When TiNbRu4Al2 in R-3m is calculated with LDA (remark: doubtful), the electronic density of states near the Fermi level (within about 0.4 eV) is 0.454 states/eV per atom.
When a neutral tantalum-on-niobium antisite in Ta3Nb in Fm-3m (32-atom cell) is calculated with MS2, the electronic density of states near the Fermi level (within about 0.4 eV) is 1.278 states/eV per atom.
We ran RPBE on a neutral Ga-on-P antisite in GaAlPSb in R3m (28-atom cell) and found that its electronic density of states near the Fermi level (within about 0.4 eV) is 0.217 states/eV per atom.
We ran MS2 on Ga substituting for Al in Nb2CAl in R-3m (25% Ga) and found that its electronic density of states near the Fermi level (within about 0.4 eV) is 0.515 states/eV per atom.
We ran rev-vdW-DF2 on a neutral aluminum-on-copper antisite (site 2 of 3) in PtCu3Al6 in P3m1 (30-atom cell) and found that its electronic density of states near the Fermi level (within about 0.4 eV) is 0.267 states/eV per atom.
When B2 VMn is calculated with PW91 (remark: doubtful: the average over energy may be far from the value at the Fermi level itself, and can even change the other way), the electronic density of states near the Fermi level (within about 0.4 eV) is 0.489 states/eV per atom.
We ran rev-vdW-DF2 on ZrPt2Se6 in P-3m1 and found that its electronic density of states near the Fermi level (within about 0.4 eV) is 0.205 states/eV per atom.
When HfTi2Zr3N4 in Cm is calculated with PW91, the electronic density of states near the Fermi level (within about 0.4 eV) is 0.591 states/eV per atom and the ΔE_mix vs. Cm Hf3Zr3N4 and Cm Ti3Zr3N4 is 12.78 meV/atom.
When ditantalum silicide (Ta2Si) in I4/mcm is calculated with GGA-PBEsol, the electronic density of states near the Fermi level (within about 0.4 eV) is 0.592 states/eV per atom.
We ran LDA on Ti3Co3SiGe2 in P-6 and found that its electronic density of states near the Fermi level (within about 0.4 eV) is 0.733 states/eV per atom.
When a magnesium substitutional on titanium (site 3 of 3) in Ti6GaAlC2 in P4/mmm (4.17% Mg) is calculated with GGA-PBEsol, the electronic density of states near the Fermi level (within about 0.4 eV) is 0.633 states/eV per atom.
When a neutral tungsten-on-niobium antisite in NbW2CN2 in P-6m2 (24-atom cell) is calculated with PBE+rVV10L, the electronic density of states near the Fermi level (within about 0.4 eV) is 0.319 states/eV per atom.
We ran GGA-PBE on a carbon substitutional on nitrogen in calcium pernitride (CaN2) in I4/mmm (10% C) and found that its electronic density of states near the Fermi level (within about 0.4 eV) is 0.437 states/eV per atom.
When a neutral indium vacancy in Ag6InSn in P4/mmm (32-atom cell) is calculated with r²SCAN+D3(BJ), the electronic density of states near the Fermi level (within about 0.4 eV) is 0.310 states/eV per atom.
We ran GGA-PBEsol on Sb substituting for Si (site 3 of 3) in MoSiC2 in P3m1 (1 in 12) and found that its electronic density of states near the Fermi level (within about 0.4 eV) is 0.414 states/eV per atom.
We ran GGA-PBE on Bi3Fe3S8 in R-3m and found that its electronic density of states near the Fermi level (within about 0.4 eV) is 0.702 states/eV per atom, its spin polarisation near the Fermi level is -56.79 % and its largest on-site spin moment is 3.536 μ_B.